Formula	Space group	Case	Method	Remark	Result
Rb2S2	P-62m	interstitial H	r2SCAN+rVV10 with HSE06 band edges	-	(0/−1) defect level above the top of the valence band 1.33 eV; (0/−1) defect level below the bottom of the conduction band 1.34 eV
monoclinic hafnium(IV) oxide	P21/c, no. 14	Y on the Hf site neighboring F at an interstitial site (Y_Hf–F_i)	DFT-HSE06	the host may rearrange around Y_Hf–F_i(-1); Y_Hf–F_i can rearrange into a lower defect	(−1/−2) defect level above the top of the valence band 1.61 eV; (−1/−2) defect level below the bottom of the conduction band 4.07 eV
H13LiMg4Os2	P63/mmc, no. 194	vacancy on the Mg sublattice (V_Mg), site 4e at 0 0 0.15	DFT-HSE06	further charges may be stable	(+2/0) defect level above the top of the valence band 1.50 eV; (+2/0) defect level below the bottom of the conduction band 3.09 eV; (0/−2) defect level above the top of the valence band 2.63 eV; (0/−2) defect level below the bottom of the conduction band 1.96 eV
MgSb2Sr2	Cmc21, no. 36	Ho on the Sr site (Ho_Sr), site 4a at 0 0.03 0	DFT-HSE06	4f levels left out	(+1/0) defect level above the top of the valence band 1.34 eV; (+1/0) defect level below the bottom of the conduction band 0.02 eV